amorphous InGaZnO4, O atom (bonded to 1 In, 1 Ga and 2 Zn; 3.55 Å from the defect) at interstitial H (charge +1; as a hydroxyl; nearest metals Zn at 2.5 Å, Ga at 2.5 Å, In at 2.6 Å, Zn at 2.6 Å and In at 2.9 Å); LAK on r2SCAN geometries (remark: such values missed their lab check; a learned potential made the glass; includes a lasting rearrangement of the glass); ¹⁷O C_Q -1.20 MHz